DFT-r2SCAN predicts that TlAl(SO4)2 (space group P-3, no. 147) has a static permittivity of 9.0.

DFT-r2SCAN predicts that LuPaO4 (space group I41/amd) has a static permittivity of 22.5.

DFT-r2SCAN gives Ca2H2S3 (space group P-3m1, no. 164) a static permittivity of 6.9.

r²SCAN+rVV10 gives TlPb2O2Cl3 (space group C2/m, no. 12) a static permittivity of 27.8.

DFT-r2SCAN gives ScNbO4 (space group I-4) a static permittivity of 53.6.

DFT-r2SCAN predicts that LuAlO3 (space group R3c, no. 161) has a static permittivity of 19.4. Experiment gives LuAlO3 (hexagonal) a static permittivity of 10 (film, accumulation capacitance).

DFT-r2SCAN predicts that TlAlCr2O8 (space group C2/m) has a static permittivity of 10.1.